Relaxed structures from a DFT study of C on Si's site near the interface of nitrided SiO2 on the polar faces of 4H-SiC

They can include metastable forms and reference structures, such as a clean host or a free molecule. Learned potentials proposed many of the starting structures, and made any amorphous part.

A periodic cell (C84H3N13O62Si121, charge +3, net moment 1 μB), relaxed in r2SCAN:
283
Lattice="11.0972 0 0 -0.4268 11.089 0 -0.4669 -0.38 26.8402" pbc="T T T"
C 8.021 0.698 0.545
C 2.069 2.054 0.703
C 6.351 6.541 0.747
C 3.304 7.325 0.696
C 0.219 7.942 0.676
C 10.168 2.931 0.774
C 1.24 5.061 0.846
N 5.031 1.376 0.914
N 7.121 3.61 0.949
N 8.398 8.789 0.881
N 5.426 9.577 0.862
N 2.477 10.251 0.938
N 10.576 10.97 0.891
N 4.216 4.284 0.96
N 9.273 5.821 0.984
Si 7.131 10.01 1.248
Si 9.761 1.133 1.302
Si 6.712 1.905 1.335
Si 5.048 7.871 1.291
Si 2.005 8.556 1.343
Si 10.067 9.288 1.286
Si 1.6 0.322 1.364
Si 3.793 2.592 1.361
Si 0.791 3.336 1.41
Si 8.806 4.133 1.403
Si 5.868 4.783 1.41
Si 2.968 5.523 1.396
Si 8.072 7.079 1.386
Si 4.167 10.762 1.374
Si -0.138 6.248 1.452
C 1.599 0.383 3.249
C 9.707 1.135 3.207
C 6.731 1.859 3.232
C 5.008 7.781 3.2
C 2.004 8.506 3.235
C 10.144 9.242 3.205
C 7.147 10.03 3.18
C 3.735 2.595 3.254
C 0.769 3.335 3.279
C 8.853 4.087 3.279
C 5.877 4.833 3.284
C 2.902 5.574 3.274
C -0.102 6.288 3.307
C 7.999 7.058 3.267
C 4.161 10.738 3.255
Si 8.854 10.491 3.838
Si 6.296 0.145 3.873
Si 3.305 0.877 3.89
Si 0.317 1.611 3.877
Si 8.426 2.357 3.876
Si 5.448 3.096 3.887
Si 2.473 3.838 3.898
Si 10.564 4.563 3.908
Si 7.577 5.33 3.904
Si 4.601 6.067 3.892
Si 1.606 6.79 3.898
Si 9.706 7.541 3.895
Si 6.718 8.301 3.853
Si 3.723 9.013 3.866
Si 0.733 9.746 3.874
C 8.851 10.48 5.748
C 6.291 0.139 5.777
C 3.305 0.875 5.785
C 0.316 1.608 5.771
C 8.427 2.351 5.774
C 5.449 3.094 5.78
C 2.463 3.837 5.786
C 10.564 4.568 5.792
C 7.573 5.324 5.791
C 4.596 6.063 5.784
C 1.602 6.791 5.792
C 9.703 7.537 5.786
C 6.71 8.282 5.764
C 3.724 9.005 5.773
C 0.74 9.738 5.772
Si 1.597 0.371 6.396
Si 9.706 1.108 6.386
Si 6.724 1.858 6.409
Si 3.745 2.601 6.404
Si 0.753 3.334 6.399
Si 8.851 4.081 6.398
Si 5.87 4.822 6.412
Si 2.894 5.562 6.408
Si -0.111 6.3 6.403
Si 7.995 7.046 6.411
Si 5.011 7.781 6.412
Si 2.022 8.511 6.419
Si 10.132 9.255 6.407
Si 7.145 9.996 6.4
Si 4.158 10.728 6.41
C 1.591 0.367 8.279
C 9.696 1.106 8.269
C 6.713 1.865 8.303
C 3.741 2.607 8.287
C 0.744 3.339 8.284
C 8.835 4.092 8.275
C 5.856 4.824 8.305
C 2.886 5.564 8.29
C -0.126 6.311 8.284
C 7.988 7.046 8.307
C 5 7.779 8.306
C 2.012 8.513 8.319
C 10.125 9.262 8.303
C 7.133 9.997 8.298
C 4.146 10.73 8.308
Si -0.108 -0.108 8.938
Si 7.996 0.626 8.936
Si 5.008 1.364 8.943
Si 2.046 2.078 8.892
Si 10.104 2.835 8.867
Si 7.143 3.592 8.938
Si 1.177 5.094 8.892
Si 9.278 5.803 8.935
Si 6.283 6.544 8.947
Si 8.422 8.769 8.943
Si 5.431 9.492 8.95
Si 4.157 4.326 8.951
Si 3.299 7.277 8.96
Si 0.301 8.019 8.955
Si 2.44 10.233 8.959
C 10.084 2.84 10.716
C -0.11 -0.093 10.842
C 7.987 0.636 10.833
C 4.992 1.37 10.836
C 2.047 2.07 10.753
C 7.139 3.602 10.832
C 1.165 5.112 10.752
C 9.271 5.805 10.835
C 6.274 6.548 10.841
C 8.413 8.784 10.834
C 5.412 9.486 10.848
C 4.148 4.332 10.858
C 3.28 7.273 10.864
C 0.277 8.02 10.861
C 2.422 10.233 10.867
Si 0.724 3.346 11.163
Si 1.583 0.402 11.521
Si 9.703 1.153 11.453
Si 6.694 1.882 11.459
Si 3.699 2.609 11.481
Si 8.861 4.074 11.455
Si 5.859 4.829 11.498
Si 2.839 5.548 11.507
Si -0.127 6.283 11.504
Si 7.984 7.055 11.45
Si 4.98 7.757 11.511
Si 1.977 8.502 11.502
Si 10.111 9.289 11.492
Si 7.112 10.007 11.471
Si 4.133 10.734 11.479
C 0.735 3.325 12.886
C 9.721 1.174 13.347
C 6.68 1.886 13.321
C 7.993 7.059 13.307
C 3.686 2.613 13.381
C 8.901 4.05 13.367
C 5.901 4.831 13.406
C 2.821 5.504 13.438
C -0.13 6.25 13.448
C 4.966 7.722 13.426
C 1.964 8.484 13.378
C 10.106 9.315 13.395
C 7.102 10.01 13.351
C 4.13 10.714 13.362
C 1.586 0.416 13.498
Si 0.348 1.843 13.922
Si 2.204 3.742 13.917
Si -0.379 4.387 13.928
Si 7.655 5.336 13.946
Si 6.243 0.165 13.972
Si 3.322 0.891 14.031
Si 8.397 2.365 13.954
Si 5.413 3.132 14.023
Si 9.666 7.586 13.973
Si 6.693 8.267 13.995
Si 3.675 8.987 13.951
Si 8.79 10.56 13.97
Si 4.543 5.965 14.085
Si 1.556 6.737 14.11
Si 0.71 9.745 14.092
C 0.727 3.304 15.214
H 6.705 8.261 15.473
O 8.373 2.201 15.587
O 7.941 5.456 15.553
O 3.479 8.946 15.569
O 8.526 10.757 15.593
N 6.279 0.417 15.706
O 3.617 0.969 15.651
O 4.531 5.672 15.715
N 9.488 7.776 15.673
N 5.354 3.102 15.774
N 0.731 9.428 15.827
N 1.621 6.8 15.876
Si 7.897 0.766 16.225
Si 5.033 1.464 16.328
H 0.71 3.279 16.302
Si 2.13 8.439 16.32
Si 8.973 6.325 16.456
O 10.349 5.451 16.701
Si -0.639 8.78 16.697
Si 4.997 4.494 16.767
Si 0.595 6.264 17.201
O 6.126 5.167 17.716
O 0.005 7.697 17.732
O 7.857 0.886 17.802
O 8.211 6.78 17.774
O 2.587 8.403 17.841
O 9.706 9.725 17.763
O 4.882 1.512 17.942
O 3.912 3.928 17.873
Si 6.866 6.337 18.547
O 1.142 5.657 18.62
O 5.934 7.652 18.723
O 0.256 0.665 18.813
Si 3.993 2.591 18.804
O 2.508 1.998 19.036
Si 9.955 10.488 19.155
Si 7.569 0.372 19.303
O 2.05 10.416 19.346
Si 2.442 8.845 19.378
O 5.996 10.312 19.356
Si 1.698 0.725 19.557
O 8.971 -0.231 19.786
Si 5.5 8.808 19.771
O 7.424 5.768 19.944
Si 0.664 6.368 20.041
O 3.912 8.763 20.027
O 10.13 6.162 20.145
O 1.39 7.835 20.093
O 7.347 1.688 20.21
O 4.647 2.801 20.263
O -0.451 9.741 20.443
Si 8.783 5.48 20.774
O 8.887 3.852 20.917
O 1.351 0.789 21.175
O 6.175 8.406 21.184
Si 7.928 2.636 21.401
O 1.207 5.691 21.422
Si 0.149 10.543 21.724
Si 5.084 2.616 21.803
O 6.559 3.235 22.059
O 8.534 6.123 22.229
O 7.494 10.429 22.187
O 5.16 1.046 22.273
O 1.44 9.819 22.435
O 8.769 1.747 22.483
Si 6.56 9.164 22.532
O 10.521 -0.226 22.79
O 3.962 3.269 22.756
Si 8.991 0.226 23.003
Si 1.248 5.898 23.015
O 5.243 9.762 23.291
Si 7.7 6.594 23.501
O 2.201 7.148 23.468
O 7.344 8.165 23.492
Si 5.297 0.188 23.614
O 1.827 4.538 23.649
O 6.313 5.76 23.64
O -0.173 6.186 23.708
Si 3.173 3.777 24.052
O 3.749 0.185 24.258
O 8.658 -0.056 24.583
O 4.53 7.422 24.657
O 6.191 0.841 24.791
Si 5.25 5.959 24.823
O 8.577 6.425 24.834
Si 2.953 7.679 24.77
C 2.412 10.548 24.761
O 4.153 4.779 24.857
O 2.542 9.296 24.937
O 2.662 2.566 25.018
Si 10.097 6.019 25.087
O 1.769 0.041 25.176
O -0.006 2.015 25.19
O 8.33 2.323 25.317
O 10.075 4.408 25.411
Si 7.664 0.828 25.515
Si 1.499 1.675 25.683
Si 9.795 2.859 25.784
O 2.471 6.929 26.118
O -0.317 7.123 26.115
O 6.108 5.987 26.184
H 0.804 4.69 26.595

A periodic cell (C84H3N13O62Si121, charge +4), relaxed in r2SCAN:
283
Lattice="11.0972 0 0 -0.4268 11.089 0 -0.4669 -0.38 26.8402" pbc="T T T"
C 7.965 0.698 0.532
C 2.029 2.028 0.648
C 3.242 7.286 0.592
C 0.218 7.892 0.619
C 6.286 6.526 0.707
C 10.12 2.921 0.752
C 1.197 5.032 0.818
N 4.998 1.374 0.906
N 7.079 3.605 0.941
N 4.173 4.266 0.941
N 8.377 8.784 0.881
N 5.395 9.58 0.854
N 2.445 10.256 0.928
N 10.536 10.963 0.883
N 9.225 5.818 0.978
Si 7.098 10.026 1.226
Si 1.569 0.335 1.329
Si 9.707 1.136 1.271
Si 6.67 1.897 1.326
Si 3.74 2.569 1.322
Si 5.017 7.906 1.29
Si 1.985 8.607 1.334
Si 10.037 9.307 1.274
Si 4.134 10.777 1.342
Si 0.757 3.299 1.367
Si 8.765 4.116 1.387
Si 5.817 4.76 1.395
Si 2.924 5.482 1.368
Si -0.173 6.208 1.437
Si 8.044 7.082 1.383
C 1.574 0.375 3.229
C 9.68 1.124 3.188
C 6.702 1.854 3.224
C 3.703 2.586 3.23
C 2.871 5.563 3.248
C 4.972 7.772 3.177
C 1.991 8.488 3.202
C 10.127 9.222 3.189
C 7.121 10.021 3.166
C 4.135 10.735 3.235
C 0.741 3.322 3.251
C 8.824 4.078 3.265
C 5.843 4.825 3.269
C -0.13 6.275 3.287
C 7.961 7.048 3.257
Si 6.695 8.301 3.849
Si 8.825 10.492 3.823
Si 6.269 0.145 3.863
Si 3.278 0.874 3.877
Si 0.291 1.605 3.861
Si 8.397 2.35 3.866
Si 5.413 3.087 3.874
Si 2.443 3.822 3.878
Si 10.539 4.544 3.891
Si 7.545 5.314 3.895
Si 4.568 6.054 3.878
Si 1.58 6.773 3.881
Si 9.683 7.524 3.884
Si 3.704 9.024 3.864
Si 0.711 9.752 3.862
C 8.834 10.47 5.734
C 6.273 0.132 5.767
C 3.287 0.868 5.774
C 0.298 1.6 5.758
C 8.41 2.343 5.764
C 5.428 3.088 5.769
C 2.444 3.83 5.771
C 10.546 4.558 5.776
C 7.552 5.314 5.78
C 4.574 6.057 5.77
C 1.583 6.784 5.774
C 9.681 7.526 5.772
C 6.688 8.274 5.756
C 3.705 9.001 5.762
C 0.724 9.727 5.758
Si 1.581 0.367 6.386
Si 9.69 1.103 6.377
Si 6.706 1.854 6.4
Si 3.726 2.596 6.395
Si 0.737 3.328 6.388
Si 8.833 4.074 6.389
Si 5.85 4.815 6.404
Si 2.874 5.553 6.397
Si -0.129 6.289 6.392
Si 7.975 7.034 6.403
Si 4.99 7.772 6.405
Si 2.006 8.501 6.411
Si 10.114 9.245 6.396
Si 7.125 9.989 6.392
Si 4.14 10.725 6.404
C 1.583 0.36 8.271
C 9.689 1.098 8.262
C 6.705 1.859 8.296
C 3.732 2.601 8.281
C 0.736 3.332 8.276
C 8.828 4.085 8.268
C 5.848 4.818 8.298
C 2.877 5.558 8.281
C -0.135 6.303 8.274
C 7.98 7.04 8.3
C 4.991 7.773 8.3
C 2.004 8.506 8.311
C 10.118 9.254 8.294
C 7.126 9.99 8.29
C 4.139 10.724 8.302
Si -0.115 -0.114 8.931
Si 7.989 0.622 8.929
Si 5.001 1.36 8.937
Si 2.037 2.073 8.885
Si 10.097 2.83 8.86
Si 7.136 3.587 8.932
Si 4.15 4.322 8.944
Si 1.168 5.089 8.885
Si 9.271 5.797 8.93
Si 6.276 6.539 8.941
Si 0.294 8.012 8.948
Si 8.414 8.764 8.936
Si 5.423 9.487 8.943
Si 3.291 7.272 8.953
Si 2.434 10.228 8.952
C 10.083 2.835 10.714
C 1.164 5.11 10.75
C -0.108 -0.098 10.838
C 7.987 0.633 10.829
C 4.993 1.368 10.832
C 2.048 2.065 10.752
C 7.14 3.598 10.829
C 9.273 5.801 10.836
C 6.277 6.546 10.839
C 8.415 8.781 10.831
C 5.415 9.484 10.845
C 4.149 4.33 10.854
C 3.282 7.27 10.86
C 0.278 8.016 10.858
C 2.424 10.23 10.863
Si 0.722 3.346 11.161
Si 1.586 0.398 11.523
Si 9.704 1.149 11.454
Si 6.696 1.881 11.461
Si 3.702 2.609 11.48
Si 8.861 4.071 11.458
Si 5.862 4.829 11.497
Si 2.839 5.546 11.506
Si -0.126 6.283 11.51
Si 7.989 7.055 11.454
Si 4.982 7.756 11.51
Si 1.978 8.5 11.502
Si 10.114 9.286 11.493
Si 7.115 10.005 11.474
Si 4.137 10.734 11.48
C 0.746 3.316 12.886
C 9.731 1.166 13.349
C 6.692 1.882 13.325
C 8.009 7.062 13.314
C 3.698 2.613 13.379
C 8.913 4.042 13.372
C 5.917 4.83 13.404
C 2.833 5.5 13.437
C 4.977 7.719 13.423
C 1.976 8.481 13.377
C 10.12 9.313 13.394
C 7.116 10.008 13.356
C 4.148 10.713 13.364
C 1.601 0.411 13.5
C -0.117 6.248 13.461
Si 0.357 1.84 13.929
Si 2.211 3.743 13.924
Si -0.369 4.389 13.947
Si 6.26 0.167 13.994
Si 3.338 0.894 14.044
Si 8.408 2.36 13.973
Si 5.426 3.136 14.034
Si 7.672 5.341 13.958
Si 9.677 7.601 14.006
Si 6.701 8.267 14.005
Si 3.685 8.989 13.956
Si 8.806 10.554 13.983
Si 4.553 5.966 14.093
Si 1.572 6.745 14.127
Si 0.718 9.744 14.109
C 0.738 3.299 15.217
H 6.709 8.259 15.482
O 8.403 2.176 15.602
O 7.975 5.468 15.556
O 3.496 8.952 15.569
O 8.57 10.729 15.611
N 6.316 0.415 15.726
O 3.652 0.973 15.653
O 4.549 5.671 15.715
N 9.507 7.807 15.708
N 5.383 3.107 15.777
N 0.745 9.432 15.836
N 1.663 6.812 15.886
Si 7.942 0.74 16.261
Si 5.066 1.469 16.346
H 0.721 3.271 16.305
Si 2.15 8.462 16.343
Si 9.01 6.331 16.47
O 10.391 5.449 16.666
Si 5.024 4.5 16.779
Si -0.607 8.802 16.766
Si 0.633 6.249 17.203
O 6.156 5.18 17.713
O 0.046 7.671 17.737
O 7.955 0.823 17.835
O 8.262 6.759 17.798
O 3.932 3.932 17.866
O 2.593 8.499 17.861
O 9.876 9.729 17.932
O 4.918 1.526 17.951
O 1.172 5.646 18.62
Si 6.904 6.334 18.566
O 5.998 7.664 18.727
Si 4.036 2.609 18.825
O 0.339 0.679 18.998
O 2.569 2.01 19.102
Si 7.68 0.345 19.358
Si 2.498 8.872 19.425
O 6.071 10.317 19.393
Si 10.101 10.471 19.367
O 2.135 10.443 19.508
Si 1.786 0.763 19.73
Si 5.57 8.811 19.793
O 8.63 10.795 19.875
O 7.455 5.76 19.96
Si 0.695 6.375 20.039
O 3.98 8.733 20.033
O 1.439 7.837 20.102
O 7.469 1.702 20.209
O 10.157 6.208 20.152
O 4.726 2.864 20.252
O -0.274 9.837 20.729
Si 8.821 5.509 20.794
O 8.961 3.889 20.953
O 6.254 8.408 21.199
O 1.505 0.889 21.341
Si 7.978 2.678 21.412
O 1.226 5.652 21.396
Si 5.15 2.643 21.794
O 6.607 3.314 22.021
Si 0.315 10.699 22.014
O 5.296 1.079 22.218
O 8.553 6.175 22.242
O 7.575 10.431 22.203
O 8.75 1.802 22.546
Si 6.588 9.209 22.544
O 4.015 3.253 22.764
O 10.568 -0.032 22.924
Si 9.003 0.282 23.044
Si 1.285 5.846 22.985
O 1.417 9.977 23.025
O 5.242 9.785 23.244
O 2.243 7.083 23.419
Si 7.7 6.643 23.503
O 7.325 8.201 23.541
Si 5.155 0.185 23.552
O 1.842 4.484 23.623
O 6.332 5.777 23.655
O -0.131 6.149 23.704
O 3.56 0.164 23.873
Si 3.189 3.727 24.046
C 2.079 10.432 24.163
O 8.582 -0.032 24.604
O 4.504 7.413 24.687
Si 2.929 7.761 24.687
O 6.046 0.81 24.8
Si 5.224 5.956 24.794
O 8.6 6.484 24.84
O 4.156 4.756 24.859
O 2.547 9.312 24.885
O 1.632 0.044 25.002
O 2.655 2.544 25.024
Si 10.096 5.991 25.038
O -0.05 2.048 25.177
O 8.238 2.339 25.327
O 10.008 4.41 25.417
Si 7.537 0.844 25.475
Si 1.472 1.58 25.572
Si 9.735 2.84 25.751
O 2.481 6.895 26.08
O -0.291 7.144 26.096
O 6.081 6.001 26.184
H 0.764 4.65 26.566

A periodic cell (C84H3N13O62Si121, charge -1, net moment 1 μB), relaxed in r2SCAN:
283
Lattice="11.0972 0 0 -0.4268 11.089 0 -0.4669 -0.38 26.8402" pbc="T T T"
C 7.969 0.689 0.546
C 2.034 2.027 0.661
C 6.316 6.538 0.748
C 3.276 7.327 0.679
C 0.186 7.931 0.68
C 10.126 2.919 0.772
C 1.207 5.048 0.834
N 5 1.374 0.912
N 7.083 3.602 0.95
N 8.361 8.785 0.882
N 5.394 9.564 0.857
N 2.439 10.237 0.934
N 10.535 10.957 0.889
N 4.183 4.279 0.95
N 9.239 5.812 0.983
Si 9.716 1.128 1.3
Si 3.751 2.579 1.342
Si 5.012 7.866 1.292
Si 1.978 8.546 1.341
Si 10.034 9.278 1.292
Si 7.088 10.007 1.255
Si 1.569 0.311 1.351
Si 6.677 1.893 1.355
Si 0.763 3.314 1.386
Si 8.773 4.116 1.414
Si 5.833 4.779 1.411
Si 2.935 5.523 1.384
Si 8.038 7.073 1.392
Si 4.133 10.755 1.361
Si -0.168 6.234 1.458
C 1.572 0.377 3.239
C 9.675 1.126 3.207
C 6.701 1.856 3.241
C 3.704 2.589 3.241
C 4.981 7.777 3.203
C 1.977 8.499 3.234
C 10.117 9.233 3.205
C 7.12 10.026 3.185
C 4.135 10.732 3.247
C 0.743 3.326 3.265
C 8.826 4.08 3.284
C 5.849 4.83 3.282
C 2.875 5.57 3.265
C -0.128 6.281 3.308
C 7.97 7.051 3.267
Si 8.834 10.48 3.842
Si 6.269 0.14 3.867
Si 3.281 0.868 3.879
Si 0.295 1.598 3.87
Si 8.401 2.349 3.872
Si 5.42 3.09 3.884
Si 2.45 3.83 3.888
Si 10.541 4.555 3.901
Si 7.554 5.322 3.905
Si 4.576 6.061 3.889
Si 1.582 6.785 3.89
Si 9.682 7.532 3.894
Si 6.697 8.293 3.854
Si 3.697 9.009 3.86
Si 0.711 9.74 3.869
C 6.277 0.134 5.777
C 3.29 0.872 5.781
C 0.302 1.606 5.769
C 8.414 2.346 5.775
C 5.432 3.092 5.779
C 2.448 3.834 5.781
C 10.551 4.562 5.789
C 7.559 5.319 5.793
C 4.58 6.06 5.784
C 1.588 6.786 5.789
C 9.689 7.532 5.787
C 6.697 8.278 5.767
C 3.711 9.002 5.772
C 0.726 9.735 5.771
C 8.837 10.477 5.752
Si 1.581 0.369 6.391
Si 9.692 1.107 6.386
Si 6.708 1.857 6.404
Si 3.727 2.6 6.4
Si 0.738 3.332 6.396
Si 8.835 4.079 6.395
Si 5.852 4.822 6.411
Si 2.876 5.56 6.404
Si -0.127 6.299 6.399
Si 7.98 7.045 6.41
Si 4.995 7.781 6.409
Si 2.006 8.511 6.413
Si 10.117 9.255 6.405
Si 7.13 9.995 6.399
Si 4.141 10.728 6.405
C 1.585 0.366 8.279
C 9.69 1.105 8.274
C 6.707 1.863 8.303
C 3.733 2.604 8.287
C 0.738 3.338 8.287
C 8.83 4.088 8.277
C 5.849 4.822 8.308
C 2.878 5.563 8.292
C -0.132 6.307 8.285
C 7.982 7.044 8.311
C 4.994 7.778 8.309
C 2.006 8.511 8.318
C 10.119 9.26 8.306
C 7.128 9.994 8.301
C 4.14 10.728 8.309
Si -0.116 -0.105 8.933
Si 7.986 0.629 8.932
Si 4.999 1.368 8.935
Si 2.035 2.081 8.886
Si 10.096 2.839 8.867
Si 7.133 3.593 8.932
Si 4.145 4.328 8.944
Si 1.164 5.095 8.89
Si 9.269 5.805 8.931
Si 6.274 6.547 8.942
Si 0.293 8.022 8.949
Si 8.413 8.773 8.938
Si 5.421 9.497 8.945
Si 3.289 7.281 8.953
Si 2.431 10.236 8.951
C 10.089 2.839 10.723
C -0.107 -0.093 10.846
C 7.989 0.636 10.836
C 4.996 1.37 10.837
C 2.045 2.073 10.753
C 7.14 3.6 10.834
C 1.166 5.11 10.758
C 9.274 5.803 10.841
C 6.278 6.548 10.845
C 8.416 8.783 10.839
C 4.148 4.332 10.861
C 3.282 7.274 10.866
C 0.282 8.021 10.864
C 5.416 9.488 10.852
C 2.426 10.232 10.869
Si 0.734 3.338 11.162
Si 9.71 1.148 11.444
Si 6.703 1.875 11.449
Si 8.868 4.065 11.447
Si 7.994 7.052 11.445
Si 1.595 0.399 11.506
Si 3.706 2.602 11.467
Si 5.868 4.825 11.483
Si 2.845 5.546 11.494
Si -0.118 6.281 11.498
Si 4.987 7.756 11.496
Si 1.987 8.498 11.493
Si 10.121 9.284 11.481
Si 7.122 10.004 11.462
Si 4.143 10.73 11.469
C 0.739 3.332 12.89
C 6.689 1.886 13.326
C 8.006 7.065 13.316
C 9.729 1.173 13.35
C 3.693 2.614 13.382
C 8.905 4.052 13.375
C 5.91 4.835 13.406
C 2.829 5.508 13.439
C 4.973 7.725 13.424
C 1.973 8.491 13.386
C 10.119 9.318 13.398
C 7.117 10.013 13.357
C 4.144 10.716 13.366
C 1.599 0.422 13.503
C -0.123 6.26 13.465
Si 0.363 1.84 13.916
Si 8.411 2.359 13.945
Si 2.22 3.74 13.905
Si -0.369 4.387 13.916
Si 7.67 5.338 13.938
Si 3.69 8.987 13.939
Si 6.262 0.163 13.964
Si 3.341 0.892 14.017
Si 5.426 3.13 13.999
Si 9.683 7.596 13.979
Si 6.703 8.267 13.982
Si 8.813 10.556 13.962
Si 4.556 5.966 14.063
Si 1.575 6.739 14.097
Si 0.723 9.752 14.082
C 0.742 3.303 15.212
H 6.712 8.258 15.464
O 3.648 0.97 15.648
O 8.396 2.182 15.592
O 7.964 5.473 15.556
O 3.501 8.944 15.567
O 8.569 10.729 15.608
N 6.312 0.41 15.718
O 4.552 5.684 15.71
N 9.516 7.805 15.702
N 5.379 3.105 15.766
N 0.746 9.444 15.837
N 1.647 6.81 15.888
Si 7.937 0.744 16.224
Si 5.064 1.467 16.313
H 0.727 3.278 16.302
Si 2.143 8.459 16.311
Si 8.999 6.341 16.449
Si 5.015 4.498 16.74
O 10.367 5.456 16.718
Si -0.601 8.803 16.741
Si 0.621 6.264 17.195
O 6.137 5.173 17.709
O 0.038 7.686 17.748
O 7.953 0.829 17.811
O 8.238 6.781 17.779
O 2.586 8.497 17.845
O 4.914 1.525 17.934
O 3.931 3.939 17.858
O 9.87 9.727 17.924
Si 6.888 6.336 18.535
O 1.156 5.667 18.633
O 5.974 7.661 18.726
Si 4.032 2.608 18.794
O 0.322 0.694 18.977
O 2.556 2.017 19.07
Si 7.671 0.356 19.323
Si 10.089 10.48 19.344
Si 2.481 8.882 19.395
O 6.068 10.318 19.375
O 2.119 10.456 19.481
Si 1.771 0.776 19.702
Si 5.557 8.817 19.783
O 9.048 -0.272 19.857
O 7.438 5.758 19.931
Si 0.671 6.401 20.041
O 3.964 8.759 20.016
O 10.127 6.226 20.149
O 1.424 7.863 20.098
O 7.447 1.709 20.18
O 4.694 2.844 20.243
O -0.286 9.863 20.715
Si 8.794 5.514 20.782
O 8.941 3.888 20.921
O 6.235 8.419 21.189
O 1.49 0.913 21.31
Si 7.949 2.683 21.388
O 1.183 5.703 21.414
Si 5.125 2.653 21.79
O 6.582 3.343 21.976
Si 0.307 10.724 22.006
O 5.322 1.1 22.226
O 8.495 6.158 22.223
O 7.596 10.408 22.181
O 8.704 1.799 22.52
Si 6.589 9.204 22.545
O 3.989 3.258 22.752
O 10.552 0.011 22.896
Si 8.98 0.288 23.047
Si 1.23 5.877 23.02
O 1.408 10.002 22.995
O 5.256 9.81 23.23
Si 7.659 6.606 23.513
O 2.175 7.115 23.453
O 7.321 8.18 23.519
Si 5.166 0.205 23.568
O 1.814 4.49 23.581
O 6.273 5.776 23.638
O -0.2 6.13 23.711
O 3.561 0.196 23.819
Si 3.154 3.744 24.043
C 2.091 10.45 24.155
O 8.553 -0.048 24.586
O 4.478 7.43 24.61
Si 2.897 7.759 24.741
O 6.057 0.817 24.805
O 4.115 4.775 24.832
Si 5.188 5.981 24.817
O 8.551 6.419 24.826
O 2.579 9.351 24.836
O 1.644 0.061 24.977
O 2.628 2.549 24.998
Si 10.065 5.994 25.1
O -0.055 2.029 25.18
O 8.258 2.312 25.323
O 10.001 4.388 25.407
Si 7.545 0.829 25.525
Si 1.466 1.582 25.608
Si 9.742 2.832 25.792
O 2.445 6.972 26.095
O -0.354 7.105 26.109
O 6.051 6.001 26.172
H 0.773 4.68 26.583
